First-principles data

the gas-phase dissociative ionization e⁻ + WH2F3 → WHF3 + H⁺ + 2 e⁻ was studied in CCSD(T)//ωB97X-D3(BJ) (remark: not checked against measurements), where its thermodynamic threshold (T = 0 K) equals 15.74 eV.
Within transition-state theory on r2SCAN+rVV10, the etch step *CuBr + *Br → CuBr2(g) (the Cu is an adatom, and takes Br from the terrace) on Cu(100) with 1.0 Br per nm² on its terrace (1.01 nm² cell) (remark: not checked against measurements; a higher saddle may lie on the way; the products lie above the transition state) is found to have a log10(k/s⁻¹) for barrier crossing at 25 °C of 9.5, a log10(k/s⁻¹) for barrier crossing at 250 °C of 10.7 and a log10(k/s⁻¹) for barrier crossing at 600 °C of 11.4.
Within HSE06 on r2SCAN geometries, β-Ga$_{2}$O$_{3}$:Nb (C2/m) with [Nb] = 1.6×10²¹ cm⁻³ (4.17% of the Ga sites) (r2SCAN cell dimensions of the dopant-free crystal, periodic neutral dopants on 6-coordinate sites with O ligands, local point group m, spin-orbit effects excluded) (remark: not checked against measurements; dopant states pin the Fermi level, so the carrier count is an estimate) is found to have a total magnetic moment per dopant of 2 μB, an on-site magnetic moment of niobium of 1.51 μB and a magnetic moment on the atoms neighboring Nb of 0.02 μB.
A Zn atom (bonded to 4 O at 1.94 to 1.98 Å) in a-InGaZnO$_{4}$ (low density, 5.53 g/cc) (defect-free, melt-quenched sample 6) was studied in LAK on r2SCAN geometries (remark: such values missed their lab check; a learned potential made the glass), where its ⁶⁷Zn quadrupolar coupling constant C_Q equals -7.7 MHz.
Within PBE0-D3(BJ), gaseous Ru(dmp)2 (dmp: 3-dimethylaminopropyl) is found to have a permanent dipole moment of 0.68 D, a HOMO eigenvalue of -3.90 eV, a calculated HOMO/LUMO gap, ΔE$_{H}$-L of 3.67 eV, a zero-point energy (ZPE) of 881.7 kJ mol⁻¹, a S° at T = 298 K of 505 J/(mol K) and a harmonic ν̃ of the most intense IR band of 2999 1/cm.
Within RPBE + harmonic transition-state theory on rescaled r2SCAN geometries and vibrations, interstitial O diffusion in AuAl$_{2}$ (Fm$\bar{3}$m) (P_O$_{2}$ = 1 bar, hypothetical dilute solution with compound formation suppressed) (remark: not checked against measurements; beyond the dilute limit, so only a formal value) is found to have a log₁₀ of the permeability Φ (atoms m⁻¹ s⁻¹) at 100 °C of 34.0, a log₁₀ of the permeability Φ (atoms m⁻¹ s⁻¹) at 400 °C of 26.8 and a log₁₀ of the permeability Φ (atoms m⁻¹ s⁻¹) at 800 °C of 23.6.
Within r2SCAN-D4//ωB97X-D3(BJ), the gas-phase dissociative electron attachment e⁻ + Al(C5Me5) → Al + C5Me5⁻ (remark: not checked against measurements) is found to have a thermodynamic threshold (T = 0 K) of 2.50 eV.
A substitutional vanadium atom in Si (charge -1, spin 1, about Td symmetry, nucleus: Si with 4 Si at 2.34 to 2.36 Å, 3.88 Å from the atom with the most spin, mean of 12 alike) was studied in HSE06 hybrid DFT (remark: the isotropic part lacks core polarization), where its isotropic hyperfine interaction with the ²⁹Si nucleus equals -9.00 MHz and its anisotropic ²⁹Si hyperfine constant b (A∥ = a + 2b) equals -0.42 MHz.
Within transition-state theory on r2SCAN+rVV10, HfCl4 adsorbed on a full inhibitor layer of hexafluoroacetylacetone (enol) (bound by Hhfac → C5HO2F6* + ½ H2; 2.5 per nm²), less one molecule per cell, on clean (0001) surface of ruthenium (10 Pa gas pressure, 1.57 nm² cell) (remark: not checked against measurements; with estimated vibrations) is found to have a log10 θ$_{eq}$ of the intact molecule at 250 °C, neglecting reactions of 0.0.
the reactant complex of the gas-phase ligand exchange Ru(C2H5)Cp(CO)2 + AlCl3 → RuCpCl(CO)2 + Al(C2H5)Cl2 (calculated as a singlet) was studied in ωB97X-D3(BJ), where its distance between the Al and C atoms that become bonded in the reaction equals 4.81 Å and its Mayer bond order of the new Al–C bond made by the reaction equals 0.00.
The reaction MoO2Cl2 → MoO2Cl2* (in which the surface's O-Si bond parts) at a full inhibitor layer of (dimethylamino)trimethylsilane (bound by SiMe3(NMe2) → SiC3H9* + C2H6N*; 0.7 per nm²) on dried amorphous SiO2, with strained, exposed Si and 1.4 free OH per nm² (1.45 nm² cell) was studied in rev-vdW-DF2//r2SCAN+rVV10 (remark: not checked against measurements; an unconfirmed saddle; one patch of a glass that a learned potential made; the slab has a lower form), where its E$_{TS}$ − E(separated reactants) equals 0.05 eV and its transition-state energy relative to the adsorbed state equals 0.80 eV.
thermal ALD of Mo on Mo(110) from MoH2Cp2, then O2, then NH3 (doses: 10 Pa for 2 s then 100 Pa for 10 s then 100 Pa for 10 s, with 5 s purges) was studied in a mean-field microkinetic model on optB88-vdW//rev-vdW-DF2 (worse than guessing on published processes) (remark: this model missed its lab check; the model has no sink for the precursor's carbon, so any that stays limits growth; saturation is unsure, as dense layers rebuild the surface; no growth of Mo, with solid MoO2 favoured; that may be false, as this functional puts deposition too far uphill), where its net Mo deposition per ALD cycle at 100 °C equals 0.00 atoms/nm².
Within r2SCAN meta-GGA, polar orthorhombic (Pca21) Hf$_{0.5}$Zr$_{0.5}$O$_{2}$ with Ga on 12.5% of the cation sites and compensating vacancies on 3.12% of the O sites ((001) layer biaxially strained by -2%, one Hf$_{14}$Zr$_{14}$Ga$_{4}$O$_{62}$ quasirandom cell, no configurational averaging) (remark: not checked against measurements) is found to have a calculated E$_{gap}$ (counting any defect levels) of 4.3 eV.
the gas-phase ion-pair formation e⁻ + Mo(C2H4)(CO)3 → Mo(C2H4)(CO)2⁻ + CO⁺ + e⁻ was studied in ωB97M-V//ωB97X-D3(BJ) (remark: not checked against measurements), where its thermodynamic threshold (T = 0 K) equals 14.99 eV.
Within B2GP-PLYP-D3(BJ)//ωB97X-D3(BJ), the gas-phase ion-pair formation e⁻ + Zr(NHMe)(OMe)3 → Zr(OMe)3⁺ + NHMe⁻ + e⁻ (remark: not checked against measurements) is found to have a thermodynamic threshold (T = 0 K) of 9.36 eV.
surface-bound NO on the (111) facet of rhodium (surface cell area 1.01 nm²) was studied in r2SCAN+rVV10//rev-vdW-DF2 (remark: the slab's lower magnetic state isn't used), where its integral adsorption energy per adsorbate at 12.9 nm⁻² (negative if bound) equals -2.31 eV and its integral adsorption energy per adsorbate at 15.9 nm⁻² (negative if bound) equals -1.97 eV.